DFT results

formula; symmetry; system; functional; remark; result
3R-molybdenum sulfide selenide; -; interstitial sulfur (Sᵢ), defect formation energy minimized over growth conditions; r2SCAN+rVV10 with HSE06 band edges; -; formation energy (E_F = E_g/2) 3.53 eV
N1 Rh1 Sr6; C2/m; -; r2SCAN+rVV10; -; ΔE_f -0.29 eV per atom
Al5As3S3; Pmm2, no. 25; Pr incorporated on the Al sublattice, 2g position, fractional coordinates 0, 0.35, 0.03, growth environment where the defect forms most readily; r2SCAN with HSE06 band edges; -; formation energy (E_F = E_g/2) 1.47 eV
2H-aluminum nitride; -; gold incorporated on the aluminum sublattice (Au(Al)); DD-RSH-CAM; -; "(2+/+) double donor level above the valence band 0.34 eV; (2+/+) double donor level below the conduction band 6.13 eV; (+/0) donor level above the valence band 1.84 eV; (+/0) donor level below the conduction band 4.63 eV; (0/-) acceptor level above the valence band 2.55 eV; (0/-) acceptor level below the conduction band 3.92 eV"
Ga3 In1 Sb4; P4̄3m; indium vacancy migration, ion charge: 3, path: the easiest; r2SCAN+rVV10 on a learned potential's paths; -; E_m (hops between the migrating species' own sites only) 3.10 eV
Be2 O10 P3 Rb1; C2/c; interstitial hydrogen atom (Hᵢ), defect formation energy minimized over growth conditions; r2SCAN with HSE06 band edges; -; "defect formation energy ΔH_D,q (q = +1, E_F = E_V) -2.13 eV; defect formation energy ΔH_D,q (q = -1, E_F = E_V) 6.03 eV"
Mn2S3; R-3; (0001) surface, ending in half a plane of Mn over 3 S; r2SCAN; -; surface relaxation Δz of the outer Mn atoms (relative to the slab center, outward positive) -0.58 Å
wurtzite zinc oxide; P6₃mc; tin–copper defect pair (Sn(Zn)–Cu(Zn)); HSE06; -; "net magnetic moment of the defect with charge +2 1 Bohr magnetons; net magnetic moment of the defect with charge +1 0 Bohr magnetons"
Ge1 La1 Mg1; P4/nmm; (001)-oriented surface, La termination above Ge; r2SCAN; -; surface energy γ 0.83 J m-2
Ag1 Cd1 Cu1 Ge1 Se4; I4̄; chromium incorporated on the copper sublattice (Cr(Cu)); r2SCAN+rVV10 with HSE06 band edges; further charges may be stable; "(+/0) donor level above the valence band 0.75 eV; (+/0) donor level below the conduction band 0.06 eV"
Cd5 Se4 Te1; P3m1; selenium-site vacancy (V(Se)), 1a (0, 0, 0.12), allowed μ_i giving the lowest defect ΔH_f; r2SCAN+rVV10 with HSE06 band edges; further charges may be stable; formation energy (E_F = E_g/2) 1.33 eV
O7 Os1 Pr3; Cmcm; (001)-oriented surface, 2 O termination above PrOs, from the bulk band edges; r2SCAN; 4f levels left out; VBM depth below vacuum 5.02 eV
S3 Tl4; P2₁/c; (010)-oriented surface, half a layer of Tl termination above S; r2SCAN+rVV10; -; surface relaxation Δz of the outer Tl atoms (relative to the slab center, outward positive) -0.30 Å
InAsS4; I-4; Si on As's site; r2SCAN+rVV10 with HSE06 band edges; -; "number of unpaired electrons in the +1 charge state 0.00; number of unpaired electrons in the 0 charge state 1; number of unpaired electrons in the -1 charge state 0.00"
AlSb0.491As0.509; F-43m; random alloy; r2SCAN+rVV10; -; ΔE_f -0.40 eV per atom
Be2 Cd1 Se3; Fdd2; fluorine incorporated on the selenium sublattice (F(Se)), Wyckoff position 16b at (0.03, 0.42, 0.62); r2SCAN with HSE06 band edges; further charges may be stable; "zero-phonon line for hole capture in charge state -1 1.74 eV; d_FC (hole capture, initial charge state -1) 0.49 eV; average phonon energy for hole capture in charge state -1 30 meV; lower bound to the Huang-Rhys S factor for hole capture at a centre in charge state -1 16.2; classical nonradiative hole-trapping barrier (defect charge -1 before capture) 0.78 eV; PL peak position for radiative hole capture by the -1 charge state 1.24 eV"